At the r²SCAN level, Cu₄InZr in F4̄3m shows a L* (CIELAB colour) of 86, a CIELAB red-green coordinate a* of -1, a b* value of 10 and a CIELAB chroma C* of 10.
According to r²SCAN, ScGa3 in P63/mmc has an enthalpy of formation of -0.46 eV per atom.